Computed values

Crystal & System & Functional & Remark & Result \\
\hline
CH$_2$C(O)CHNCH$_2$O(a) → CH$_2$NCHC(CH$_2$)O(a) + O(a) on the Cu(111) facet & - & optB88-vdW//rev-vdW-DF2 & the same calculation in rev-vdW-DF2 missed its lab check & activation energy from the adsorbed reactant 0.90 eV \\
aluminum nitride & interstitial C, charge +3, spin 1/2, about C3v symmetry, nucleus: N with 4 Al at 1.83 to 1.91 Å, 3.41 Å from the atom with the most spin, mean of 3 alike & r2SCAN on HSE06 geometries & this charge is never the stable one; a lower, rearranged state exists & quadrupolar coupling constant C$_Q$ for nitrogen-14 0.15 MHz; Voronoi atomic spin population ρ 0.006 electrons \\
a-InGaZnO$_4$ at a low density of 5.24 g/cm³ & Ga atom (bonded to 5 O at 1.87 to 2.05 Å), defect-free, melt-quenched sample 6 & r2SCAN with semicore states & such values missed their lab check; a learned potential made the glass & gallium-71 quadrupolar coupling C_Q -9.1 MHz \\
Al–O bond cleavage in Al(OH)F(H$_2$O)-OAl(OH)$_2$(H$_2$O) (a cluster model of Al$_2$O$_3$) by H$_3$PO$_4$ in aqueous solution & extra explicit waters: 3, etchant: 1 M, path: new group binds to the metal first & ωB97M-V/C-PCM//B3LYP-D4 & this method missed its lab check; includes the metal's uptake of water; the metal may hold too few waters; forms with a further bridge, which can be much lower, were left out & G$_{rel}$ of the reactant complex (RC) at 25 °C, with the infinitely separated reactants set to zero -20.4 kJ/mol; activation free energy from the separated reactants to the first transition state (Al–O bond formation) at 25 °C -5.8 kJ/mol; free energy at 25 °C of the intermediate with the bond unbroken and a new non-aqua ligand on the metal centre, relative to the isolated reactants -77.3 kJ/mol; Gibbs energy of the Al–O cleavage/H-transfer transition state TS2 at 25 °C relative to the reactants at infinite separation -31.8 kJ/mol; ΔG$_{PC}$ relative to isolated reactants (T = 25 °C) -33.7 kJ/mol \\
CuAu-I ordered InGaAs$_2$ & vacancy on the In sublattice, spin-polarized, total moment 1 μB at charge state 0 and 2 μB at charge state -1 & HSE06 + one-dimensional multiphonon theory & a lower electronic state was found; such values missed their lab check badly, and real capture can be far faster & electron capture cross section by direct multiphonon emission at 300 K for the defect in charge state 0 3.9e-18 cm²; electron capture cross section by direct multiphonon emission at 150 K for the defect in charge state 0 3.1e-18 cm²; electron capture cross section by direct multiphonon emission at 450 K for the defect in charge state 0 3.5e-18 cm²; direct multiphonon electron capture coefficient at 300 K for the defect in charge state 0 2.3e-10 cm³/s; activation energy of the electron capture cross-section near 300 K, charge state 0 0.00 eV \\
Al-terminated γ-TiAl(110) surface reaction TiF$_4$* + Al(N(CH$_3$)$_2$)2* → TiF$_3$* + Al(N(CH$_3$)$_2$)2F* & - & rev-vdW-DF2 & this method puts whole depositions too far uphill & reaction energy with each species adsorbed separately 0.38 eV \\
m-hafnium oxide & Al replacing Hf, charge state -1, C1 symmetry & PBEsol at r2SCAN's lattice & - & ⟨d(Al–O)⟩ over 2 O neighbors of the defect Al 1.900 Å \\
Cd + Cs system (two neutral atoms in free space) & most stable electronic state found, E = 0 for the dissociated atoms & scalar-relativistic PBE0 & not checked against measurements & energy relative to the separated atoms at R = 0.8 Å 742.3 eV; energy relative to the separated atoms at R = 0.9 Å 471.9 eV; energy relative to the separated atoms at R = 1 Å 299.7 eV; energy relative to the separated atoms at R = 1.1 Å 192.9 eV; energy relative to the separated atoms at R = 1.2 Å 126.9 eV; energy relative to the separated atoms at R = 1.3 Å 85.50 eV \\